Computed values

formula; space group; functional; E_mix (ref. PtAlGe and PtGaGe, both F-43m) [meV per atom]
Pt4Al3GaGe4; #215; HSE06; -0.328